At the r²SCAN+U level, FeScF5 (C2/c) shows a shear elastic modulus of 36 GPa and a Young's modulus of 96 GPa.
According to DFT-r2SCAN, ZrTaSiBO₈ (I4̄m2, No. 119) has a magnetic moment per atom of 0.00 μB/atom.